* Si2N2O (space group Cmc21), O on N's site next to interstitial H, in its lowest form at each charge: r²SCAN (remark: not checked against measurements) relaxation volume (charge 0) 4.7 Å³, slope of the formation energy with tensile biaxial strain in the (001) plane (charge 0) -104 meV/%, slope of the formation energy with tensile strain under uniaxial stress along [100] (charge 0) -5 meV/%
* cyclo[CH2CH2CH2CHCH]* to cyclo[CH2CH2CHCHCH]* + H* over Ru/Si-terminated CsCl-type RuSi(110): rev-vdW-DF2 (remark: not checked against measurements) reaction energy (each species adsorbed separately) 0.40 eV
* decomposition of chemisorbed or physisorbed SiCl3F to surface-bound SiCl2F and Cl on Ni/Si-terminated NiSi(111): harmonic transition-state theory on r2SCAN+rVV10//rev-vdW-DF2 (remark: the same calculation in rev-vdW-DF2 missed its lab check on barriers) log10 of the forward rate constant in s⁻¹ (200 °C) 5.7, log10 of the forward rate constant in s⁻¹ (300 °C) 6.9, log10 of the forward rate constant in s⁻¹ (400 °C) 7.7, log10 of the backward rate constant in s⁻¹ (300 °C, per site at unit coverages) -6.8, log10 of the reaction probability per collision from the gas (300 °C) -5.9
* W (space group No. 223), Cu diffusion via vacancies, on W's site, paired with a vacancy of W: optB86b-vdW on r2SCAN geometries (remark: not checked against measurements) migration barrier (in all three dimensions) 2.84 eV, top of the highest hop in which the guest moves (above the lowest guest-vacancy pair) 2.44 eV, solute-vacancy binding energy (positive if they attract) 0.13 eV
* amorphous In-Ga-Zn oxide (In:Ga:Zn = 4:2:3), O atom (bonded to 3 In; 2.61 Å from the defect) at an O vacancy holding two H (charge 0; as two H on metals; the missing O was bonded to 4 In; nearest metals In at 2.1 Å, In at 2.2 Å, In at 2.6 Å, In at 2.6 Å and In at 3.3 Å): LAK on r2SCAN geometries (remark: such values missed their lab check; a learned potential made the glass) quadrupole coupling C_Q of ¹⁷O 5.44 MHz
* the gas-phase dissociative electron attachment e⁻ + SiOBr → SiBr + O⁻: ωB97M-V//ωB97X-D3(BJ) (remark: not checked against measurements) thermochemical threshold energy at 0 K 4.10 eV
* clean Si-Co-Si trilayer-terminated CoSi2(111), Si atom (in Cl2Si; bonded to 2 Cl, and to Co of the surface) of reacted SiCl4 (split into Cl2Si (on Co) and 2 × Cl (on Co and Si)), coverage 0.91 per nm²: RPBE ΔSCF on r2SCAN+rVV10 geometries (remark: its lab check passed, but had no case like this; other products may be lower) core-level Si 2p3/2 binding energy (from the Fermi level, calibrated to one measured line) 101.09 eV, core-level Si 2p3/2 binding-energy shift (relative to the substrate's own line) 1.59 eV
* In-Ga-Zn oxide (amorphous, 1:3:6 metal atomic ratio), O atom (bonded to 2 Ga and 1 Zn at 1.79 to 1.96 Å), defect-free, quenched sample 1: r²SCAN (remark: such values missed their lab check; a learned potential made the glass) quadrupole coupling C_Q of ¹⁷O 4.90 MHz, field-gradient asymmetry η 0.87
* H2O adsorbed on a free monolayer of h-BN, coverage 0.74 per nm², intact: r2SCAN+rVV10 (remark: not checked against measurements) adsorption energy (negative if bound) -0.15 eV
* SnF4 (001) surface, reaction Sn(hfac)3* + F* → Sn vacancy + SnF(hfac)3(g) at a top Sn atom (originally bonded to 6 F), 1.65 nm² cell: HSE06-D3(BJ)//r2SCAN+rVV10 (remark: not checked against measurements; a state may be metastable; crowded by its periodic images) desorption energy of the etch product 1.97 eV
* clean (100) surface of silicon with p(2×2) ordering of buckled dimers, Si atom (in ClH2Si; bonded to 2 H and Cl, and to Si of the surface) of reacted SiH2Cl2 (split into ClH2Si (on Si) and Cl (on Si)), coverage 0.85 per nm²: r2SCAN on r2SCAN+rVV10 geometries (remark: other products may be lower) Bader charge of Si (ground state) 1.92 e, Bader charge of Si (with the core hole, counting its charge) 0.98 e, adsorbate's gain of Bader electrons with the core hole (which overstates the charge transfer) 0.79
* β-Si3N4 (space group No. 176), N on the Si site (NSi), in its lowest form at each charge: DD-r2SCAN (remark: not checked against measurements) relaxation volume (charge 0) -5.7 Å³